Simulation summary

Mg-Li-Bi compound MgLiBi (F-43m, #216)
functional: PBEsol+SOC
V/N: 22.9 Å³/atom